Calculated properties

HISS run on triclinic La₈Pt₂Ru₃ (P-1, triclinic), neutral lanthanum antisite on the ruthenium site (7-fold site), cell size N_atoms = 26 finished: near-Fermi-level density of states (DOS, window half-width ≈ 0.4 eV) = 0.667 states/eV per atom
HISS run on orthorhombic AlLuSi (Cmcm, orthorhombic), neutral aluminum vacancy defect, cell size N_atoms = 36 finished: near-Fermi-level density of states (DOS, window half-width ≈ 0.4 eV) = 0.254 states/eV per atom
PBEsol run on tetragonal B₂NbV (I4₁md, tetragonal) finished: near-Fermi-level density of states (DOS, window half-width ≈ 0.4 eV) = 0.325 states/eV per atom, ΔE_mix vs. I41/amd VB and I41/amd NbB = 50.74 meV/atom
PBEsol run on tetragonal PdRuSi₂Y (I-4m2, tetragonal) finished: near-Fermi-level density of states (DOS, window half-width ≈ 0.4 eV) = 0.441 states/eV per atom
r²SCAN run on hexagonal Al₅W (P6₃22, hexagonal), antimony at the tungsten position, substituted fraction x = 1/8 finished: near-Fermi-level density of states (DOS, window half-width ≈ 0.4 eV) = 0.303 states/eV per atom
LDA run on MoSi3C4 (Pmm2), neutral Si vacancy (site 2 of 2), 32-atom cell finished: near-Fermi-level density of states (DOS, window half-width ≈ 0.4 eV) = 0.378 states/eV per atom
OFR2 run on monoclinic Nb₉Ni₂Pt₁₆ (C2/m, monoclinic), two widely spaced dopants finished: near-Fermi-level density of states (DOS, window half-width ≈ 0.4 eV) = 0.593 states/eV per atom
r²SCAN run on tetragonal Pd₅Ti₃ (P4/mmm, tetragonal) finished: near-Fermi-level density of states (DOS, window half-width ≈ 0.4 eV) = 0.697 states/eV per atom